First-principles data

According to B2GP-PLYP-D3(BJ)//ωB97X-D3(BJ), the dissociative attachment Pd(NH$_{2}$)(CH3COCHCOCH3) + e⁻ → Pd(NH$_{2}$)⁻ + CH3COCHCOCH3 in the gas phase (acac: acetylacetonato) (remark: not checked against measurements) has a thermodynamic threshold (T = 0 K) of 1.68 eV.

At the PBE0-D3(BJ)//ωB97X-D3(BJ) level, the gas-phase dissociative ionization e⁻ + AlCl2(iPr-amd) → AlCl(iPr-amd)⁺ + Cl + 2 e⁻ (iPr-amd: N,N'-diisopropylacetamidinato) (remark: not checked against measurements) shows a thermodynamic threshold (T = 0 K) of 10.71 eV.

At the ωB97M-V//ωB97X-D3(BJ) level, the gas-phase dissociative ionization e⁻ + ScEt2(OH) → ScEt2⁺ (rearranged) + OH + 2 e⁻ (remark: not checked against measurements) shows a thermodynamic threshold (T = 0 K) of 10.93 eV.

According to PBE0-D3(BJ)//ωB97X-D3(BJ), the gas-phase dissociative electron attachment e⁻ + ScH(iPr)2 → Sc(iPr)2⁻ (rearranged) + H (remark: not checked against measurements) has a thermodynamic threshold (T = 0 K) of 2.52 eV.

According to r2SCAN-D4//ωB97X-D3(BJ), the gas-phase ion-pair formation e⁻ + Bi(NMe2)3 → Bi(NMe2)2⁻ + NMe2⁺ (rearranged) + e⁻ (remark: not checked against measurements) has a thermodynamic threshold (T = 0 K) of 6.52 eV.

According to B2GP-PLYP-D3(BJ)//ωB97X-D3(BJ), the gas-phase dissociative electron attachment e⁻ + MgCp(OtBu) → MgCp + OtBu⁻ (remark: not checked against measurements) has a thermodynamic threshold (T = 0 K) of 2.39 eV.

At the r2SCAN-D4//ωB97X-D3(BJ) level, the gas-phase ion-pair formation e⁻ + SbMe2Ph → SbMePh⁺ + CH3⁻ + e⁻ (remark: not checked against measurements) shows a thermodynamic threshold (T = 0 K) of 9.43 eV.

According to r2SCAN-D4//ωB97X-D3(BJ), the gas-phase dissociative ionization e⁻ + NbF4(OiPr) → NbF3(OiPr) + F⁺ + 2 e⁻ (remark: not checked against measurements) has a thermodynamic threshold (T = 0 K) of 23.11 eV.

According to B2GP-PLYP-D3(BJ)//ωB97X-D3(BJ), the gas-phase ion-pair formation e⁻ + Co(CO)$_{2}$(NO)(py) → Co(CO)$_{2}$(NO)⁻ + pyridine⁺ + e⁻ (py: pyridine) (remark: not checked against measurements) has a thermodynamic threshold (T = 0 K) of 8.68 eV.

At the CCSD(T)//ωB97X-D3(BJ) level, the gas-phase dissociative electron attachment e⁻ + InCl2(NEtMe) → InCl(NEtMe)⁻ + Cl (remark: not checked against measurements) shows a thermodynamic threshold (T = 0 K) of 1.15 eV.

At the CCSD(T)//ωB97X-D3(BJ) level, the gas-phase dissociative ionization e⁻ + ZrCl3(NCO) → ZrCl3 + NCO⁺ + 2 e⁻ (remark: not checked against measurements) shows a thermodynamic threshold (T = 0 K) of 16.74 eV.

At the r2SCAN-D4//ωB97X-D3(BJ) level, the gas-phase dissociative electron attachment e⁻ + Pt(CO)3(NMe3) → Pt(CO)3⁻ + NMe3 (remark: not checked against measurements) shows a thermodynamic threshold (T = 0 K) of -1.11 eV.

According to ωB97M-V//ωB97X-D3(BJ), electron-attachment-induced NiPr$_{2}$ loss from gas-phase SeCl(NiPr$_{2}$) giving SeCl⁻ (remark: not checked against measurements) has a thermodynamic threshold (T = 0 K) of -0.10 eV.

According to B2GP-PLYP-D3(BJ)//ωB97X-D3(BJ), the gas-phase dissociative ionization e⁻ + Zr(NCO)(NMe2)3 → Zr(NMe2)3 + NCO⁺ + 2 e⁻ (remark: not checked against measurements) has a thermodynamic threshold (T = 0 K) of 17.37 eV.

According to PBE0-D3(BJ)//ωB97X-D3(BJ), the hfac⁺ (rearranged) + Mn(OH) + 2 e⁻ dissociative-ionization channel of e⁻ + Mn(OH)(hfac) in the gas phase (hfac: hexafluoroacetylacetonato) (remark: not checked against measurements) has a thermodynamic threshold (T = 0 K) of 14.65 eV.

According to ωB97M-V//ωB97X-D3(BJ), the gas-phase dissociative ionization e⁻ + MgH(NMe2) → MgH + NMe2⁺ (rearranged) + 2 e⁻ (remark: not checked against measurements) has a thermodynamic threshold (T = 0 K) of 8.71 eV.

According to ωB97M-V//ωB97X-D3(BJ), the gas-phase dissociative electron attachment e⁻ + ScEt2(NH2) → ScEt(NH2)⁻ + C2H5 (remark: not checked against measurements) has a thermodynamic threshold (T = 0 K) of 2.19 eV.

According to CCSD(T)//ωB97X-D3(BJ), the gas-phase reaction Ir(allyl)(CO)$_{2}$ + e⁻ → Ir(CO)$_{2}$⁻ + •CH2CH=CH2 (remark: not checked against measurements) has a thermodynamic threshold (T = 0 K) of 1.38 eV.

At the r2SCAN-D4//ωB97X-D3(BJ) level, the gas-phase dissociative electron attachment e⁻ + Zr(vinyl)(NMe2)3 → Zr(NMe2)3 + C2H3⁻ (remark: not checked against measurements) shows a thermodynamic threshold (T = 0 K) of 2.84 eV.

At the r2SCAN-D4//ωB97X-D3(BJ) level, the gas-phase dissociative electron attachment e⁻ + As(OH)(OiPr)2 → As(OH)(OiPr)⁻ + OiPr (remark: not checked against measurements) shows a thermodynamic threshold (T = 0 K) of 2.45 eV.

At the B2GP-PLYP-D3(BJ)//ωB97X-D3(BJ) level, the gas-phase channel e⁻ + Co(CO)$_{2}$(NO)·C5H5N → Co(CO)$_{2}$(NO) + C5H5N•⁺ + 2 e⁻ (py: pyridine) (remark: not checked against measurements) shows a thermodynamic threshold (T = 0 K) of 10.35 eV.

According to B2GP-PLYP-D3(BJ)//ωB97X-D3(BJ), the gas-phase dissociative ionization e⁻ + Hf(OMe)4(SMe2) → Hf(OMe)4 + Me2S⁺ + 2 e⁻ (remark: not checked against measurements) has a thermodynamic threshold (T = 0 K) of 9.01 eV.

According to B2GP-PLYP-D3(BJ)//ωB97X-D3(BJ), the gas-phase dissociative ionization e⁻ + TeMe(OSiMe3) → TeMe⁺ + OSiMe3 + 2 e⁻ (remark: not checked against measurements) has a thermodynamic threshold (T = 0 K) of 11.13 eV.

At the r2SCAN-D4//ωB97X-D3(BJ) level, the gas-phase dissociative ionization e⁻ + Zr(SiMe3)(OMe)3 → Zr(SiMe3)(OMe)2⁺ (rearranged) + OCH3 + 2 e⁻ (remark: not checked against measurements) shows a thermodynamic threshold (T = 0 K) of 10.24 eV.